Simulation summary

C28H24Cd2N6O12 in #2 was studied in r²SCAN+rVV10, where its hole mass (at 8° from a) equals 2.2 m_e, its hole mass (at 15° from c) equals 18 m_e and its hole mass (at 13° from the normal to the ac plane) equals 45 m_e.

Tl8HfMo6O24 in C2/m was studied in r2SCAN, where its hole mass (at 3° from the normal to the bc plane) equals 2.3 m_e, its hole mass (at 3° from c) equals 7.6 m_e and its hole mass (along b) equals 8.9 m_e.

Within r²SCAN+rVV10, C4H10N4S2 in #14 is found to have a hole mass (along b) of 14 m_e, a hole mass (at 18° from c) of 18 m_e and a hole mass (at 18° from the normal to the bc plane) of 20 m_e.

Within r²SCAN+rVV10, Br6CaInNd in #163 is found to have a hole mass (in the ab plane) of 0.83 m_e and a hole mass (along c) of 0.77 m_e.

CH3NH3AsO2·H2O in #4 was studied in r²SCAN+rVV10, where its hole mass (along a) equals 1.3 m_e and its hole mass (along b) equals 1.4 m_e.

Sr2MnMoO6 in P21/c was studied in r²SCAN+U, where its hole mass (at 7° from c) equals 2.0 m_e, its hole mass (along b) equals 3.6 m_e and its hole mass (at 7° from the normal to the bc plane) equals 28 m_e.

Within r²SCAN+rVV10, Na2DyBiSe4 in P2/m is found to have a hole mass (at 9° from a) of 0.25 m_e and a hole mass (across that direction) of 1.2 m_e.

Within r²SCAN+rVV10, C21H25NO6 in #1 is found to have a hole mass (at 5° from [01−1]) of 8.4 m_e, a hole mass (at 20° from a) of 17 m_e and a hole mass (at 15° from [1−1−1]) of 41 m_e.

Within r²SCAN+U+rVV10, ClFeO7Te3 in #14 is found to have a hole mass (at 8° from c) of 2.9 m_e, a hole mass (along b) of 4.5 m_e and a hole mass (at 8° from the normal to the bc plane) of 16 m_e.

Within r²SCAN+rVV10, C14H9BrO3S in #4 is found to have a hole mass (at 2° from a) of 5.9 m_e, a hole mass (at 2° from the normal to the ab plane) of 31 m_e and a hole mass (along b) of 40 m_e.

Na2Ni(CN)4·3H2O in #2 was studied in r²SCAN+rVV10, where its hole mass (along a) equals 1.3 m_e.

BiRb4S8Tb3 in #166 was studied in r²SCAN+rVV10, where its hole mass (in the ab plane) equals 1.1 m_e and its hole mass (along c) equals 9.0 m_e.

Li2Mn3GaO8 in C2/m was studied in r²SCAN+U, where its hole mass (at 21° from the normal to the ab plane) equals 1.1 m_e and its hole mass (along b) equals 3.5 m_e.

Within r²SCAN+U, As2K3MnO8 in #12 is found to have a hole mass (along b) of 4.8 m_e and a hole mass (at 19° from [101]) of 34 m_e.

Within r²SCAN+rVV10, niobium dioxide bromide (NbO2Br) in #62 is found to have a hole mass (along c) of 1.0 m_e, a hole mass (along a) of 3.5 m_e and a hole mass (along b) of 5.4 m_e.

Within r2SCAN, F4In2Mg in #15 is found to have a hole mass (at 30° from [10−1]) of 0.29 m_e, a hole mass (along b) of 1.7 m_e and a hole mass (at 6° from [101]) of 2.4 m_e.

AgAs2AuRb4 in #12 was studied in r²SCAN+rVV10, where its hole mass (along a) equals 1.9 m_e, its hole mass (along b) equals 3.6 m_e and its hole mass (along c) equals 5.0 m_e.

Within r²SCAN+U, PbNi(SeO4)2 in R-3 is found to have a hole mass (in the ab plane) of 4.9 m_e and a hole mass (along c) of 12 m_e.

TlCo2PaO6 in Cmcm was studied in r²SCAN+U, where its hole mass (along b) equals 4.1 m_e, its hole mass (along a) equals 11 m_e and its hole mass (along c) equals 12 m_e.

O9Se3Te in #9 was studied in r2SCAN, where its hole mass (at 13° from the normal to the bc plane) equals 9.2 m_e, its hole mass (along b) equals 35 m_e and its hole mass (at 13° from c) equals 38 m_e.

AcO6PuZn in #149 was studied in r2SCAN, where its hole mass (in the ab plane) equals 2.4 m_e and its hole mass (along c) equals 2.9 m_e.

Within r²SCAN+rVV10, C16H22N8O in #5 is found to have a hole mass (along b) of 6.0 m_e, a hole mass (at 5° from a) of 7.2 m_e and a hole mass (at 5° from the normal to the ab plane) of 36 m_e.

Within r²SCAN+rVV10, Br2Cl2NbORb in #5 is found to have a hole mass (along b) of 0.93 m_e, a hole mass (at 25° from [101]) of 2.1 m_e and a hole mass (at 2° from [10−1]) of 29 m_e.

Within r²SCAN+rVV10, BrISe in #8 is found to have a hole mass (at 17° from the normal to the ab plane) of 0.57 m_e, a hole mass (along b) of 1.1 m_e and a hole mass (at 17° from a) of 13 m_e.

AsBaCr2O10 in #2 was studied in r2SCAN, where its hole mass (at 15° from [011]) equals 17 m_e and its hole mass (at 6° from [01−1]) equals 41 m_e.

Tl2CeAg2Te4 in C2/m was studied in r²SCAN+rVV10, where its hole mass (along b) equals 0.33 m_e, its hole mass (at 4° from a) equals 1.7 m_e and its hole mass (at 4° from the normal to the ab plane) equals 3.8 m_e.

Within r2SCAN, Mg2N3V in #15 is found to have a hole mass (at 6° from c) of 0.34 m_e, a hole mass (at 6° from the normal to the bc plane) of 0.58 m_e and a hole mass (along b) of 1.1 m_e.

Within r2SCAN, CdCuF6K2 in #123 is found to have a hole mass (in the ab plane) of 6.3 m_e and a hole mass (along c) of 0.95 m_e.

AlInSe4Zn in #82 was studied in r²SCAN+rVV10, where its hole mass (in the ab plane) equals 0.70 m_e and its hole mass (along c) equals 0.94 m_e.

Within r2SCAN, FrHoK2O8P2 in #164 is found to have a hole mass (in the ab plane) of 6.9 m_e and a hole mass (along c) of 4.0 m_e.

Within r²SCAN+rVV10, C20H16ClNO in P-1 is found to have a hole mass (at 4° from a) of 8.5 m_e.

Ca3Cu2P4Zn2 in #164 was studied in r2SCAN, where its hole mass (in the ab plane) equals 0.19 m_e and its hole mass (along c) equals 4.0 m_e.